Calculated properties

## In2SeTe2 (Cc)
strained cells' levels (r2SCAN, without spin-orbit coupling) results
electrons' deformation potential: 2.3 eV

## Al2SbSe4 (P4/nnc)
strained cells' levels (r2SCAN, without spin-orbit coupling) results
electrons' deformation potential: 1.0 eV

## ZnTe (F-43m)
strained cells' levels (r2SCAN, without spin-orbit coupling) results
electrons' deformation potential: 7.5 eV

## chalcopyrite cadmium tin phosphide (I-42d)
strained cells' levels (r2SCAN, without spin-orbit coupling) results
electrons' deformation potential: 6.1 eV

## BaHfN2 (P4/nmm)
strained cells' levels (r2SCAN, without spin-orbit coupling) results
electrons' deformation potential: 3.0 eV

## chalcopyrite silver indium telluride
strained cells' levels (r2SCAN, without spin-orbit coupling) results
electrons' deformation potential: 5.3 eV

## Cd5Te4S (R3m)
strained cells' levels (r2SCAN, without spin-orbit coupling) results
electrons' deformation potential: 3.5 eV

## MgBeSe2 (I-42d)
strained cells' levels (r2SCAN, without spin-orbit coupling) results
electrons' deformation potential: 2.2 eV

## tin disulfide (SnS2) (Fd-3m)
strained cells' levels (r2SCAN, without spin-orbit coupling) results
electrons' deformation potential: 1.9 eV

## Li2GeTe3 (Cmc21)
strained cells' levels (r2SCAN, without spin-orbit coupling) results
electrons' deformation potential: 1.7 eV

## orthorhombic zinc silicon nitride (Pna2_1)
strained cells' levels (r2SCAN, without spin-orbit coupling) results
electrons' deformation potential: 7.2 eV

## SrLa2Te4 (strontium lanthanum telluride) (I-42d)
strained cells' levels (r2SCAN, without spin-orbit coupling) results
electrons' deformation potential: 1.9 eV

## Ba5In4S7Te4 (Imm2)
strained cells' levels (r2SCAN, without spin-orbit coupling) results
electrons' deformation potential: 2.9 eV

## RbBiO2 (rubidium bismuth oxide) (C2/c)
strained cells' levels (r2SCAN, without spin-orbit coupling) results
electrons' deformation potential: 1.6 eV

## GeMg2N4Sn (Pc), temperature: 900, bands: hse06, carriers: electrons, doping: 19
strained cells' levels (r2SCAN, without spin-orbit coupling) results
electrons' deformation potential: 3.2 eV

## Cu3Ga3Se2Te4 (C2)
strained cells' levels (r2SCAN, without spin-orbit coupling) results
electrons' deformation potential: 6.3 eV